Compound & Symmetry & Method & Result \\
\hline
Li10Mn2O7 & I-4m2 & r²SCAN & atomic volume 9.0 Å3/atom \\
Rb2NaYCl6 & Fm-3m & r2SCAN+rVV10 & theoretical density 2.81 g cm⁻³; energy above the convex hull of competing phases 15 meV atom⁻¹; cohesion energy 3.98 eV/atom \\
Fe3AlO6 & Ima2 & r²SCAN & theoretical band gap 0.14 eV \\
Li3Co2TaO6 & Fddd & r2SCAN+U & magnetic moment per atom 0.00 Bohr magnetons per atom \\